Simulation summary

According to HSE06+D3, ordered Ga0.75Al0.25Se0.5S0.5 (P3m1, No. 156) has an electron effective mass of 0.52 m_0.
At the PBEsol level, TlMgBiI6 (P312) shows a lowest zone-center optical phonon frequency (negative if imaginary) of 18.31 cm^-1, an average high-frequency dielectric constant of 5.686 and an orientationally averaged refractive index in the long-wavelength limit of 2.385.